Computed values

At the r2SCAN level, MgPtTeO6 (P42nm) shows an E_above_hull of 0.0 meV/atom, an atomisation energy per atom of 4.37 eV per atom, a mass per unit volume of 7.52 g/cm3 and a formation energy with SOC of -1.405 eV per atom.

At the r2SCAN level, TlP3O9 (Cc, no. 9) shows a volume per atom of 14 Å^3/atom.